Compound; System; Method; Remark; Result
(101)-oriented α-cristobalite SiO₂ with a single-silanol surface concentration of 4.9 × 10¹⁴ cm⁻²; "C atom (in C12H29HfO4; bonded to H, O and 2 C; C-O 1.43 Å, C-C 1.52 Å; one of 3 alike) of reacted Hf(OiPr)4 (turned into C12H29HfO4 (with H from the slab, on O)), adsorbed at a surface density of 0.61 × 10¹⁴ per cm²"; PBEsol ΔSCF on r2SCAN+rVV10 geometries; "its lab check passed, but had no case like this; other products may be lower"; C 1s core ionization energy (relative to the vacuum level of the surface with no adsorbate, calibrated using one experimental peak) 291.41 eV
Ru(0001)-(2×2) with 0.25 ML of O in hcp sites; "C atom (bonded to 3 H and C; one of 3 alike) of intact adsorbed (2,4-dimethylpentadienyl)(ethylcyclopentadienyl)ruthenium, adsorbed at a surface density of 0.99 × 10¹⁴ per cm²"; RPBE ΔSCF on r2SCAN+rVV10 geometries; "its lab check passed, but had no case like this; the hole is probably overscreened in this small cell"; C 1s XPS peak position on a Fermi-referenced binding-energy scale calibrated with one measured line 284.91 eV
clean Mo(110); "C atom (bonded to 3 H and C; one of 4 alike) of intact adsorbed Si(OEt)4, adsorbed at a surface density of 0.89 × 10¹⁴ per cm²"; r2SCAN ΔSCF on r2SCAN+rVV10 geometries; "its lab check passed, but had no case like this; partly dissociated, with a bond stretched by over 18%; the hole is probably overscreened in this small cell; a charge-transfer final state, so the main line may lie higher"; C 1s XPS peak position on a Fermi-referenced binding-energy scale calibrated with one measured line 285.71 eV
bare α-Al2O3(0001); "C atom (bonded to 3 H and C; C-C 1.52 Å; one of 3 alike) of intact adsorbed W(NtBu)2(NMe2)2, coverage 0.73 per nm²"; PBEsol ΔSCF on r2SCAN+rVV10 geometries; its lab check passed, but had no case like this; C 1s core ionization energy (relative to the vacuum level of the surface with no adsorbate, calibrated using one experimental peak) 290.15 eV